DFT results

We ran DFT-PBEsol on AgAl3As2Te2 in P-4m2 and found that its formation energy per atom is -0.33 eV/atom.